First-principles data

[MACE-MPA-0 (machine-learned potential)] Cu₄CdSn₃Bi₄ (space group P4̄3m): bulk modulus K = 53 GPa
[DFT (LDA)] Zr2AuGe2 (space group P4/mbm): bulk modulus K = 151 GPa